First-principles data

According to B3LYP-D4/C-PCM with 12 explicit outer waters, [Sn(C₆H₅O₇)(H₂O)]⁻ in aqueous solution (seesaw, singlet, ligand bound by 1 alcohol O and 2 carboxyl O, protonated at carboxyl O; ligand, in any protonation state: citrate) has a mean bond length from Sn to the ligand's alcohol O of 2.141 Å, a mean bond length from Sn to the ligand's carboxyl O of 2.317 Å, a mean bond length from Sn to water of 2.462 Å, a number of hydrogen bonds donated to the outer waters of 2 and a number of hydrogen bonds accepted from the outer waters of 8.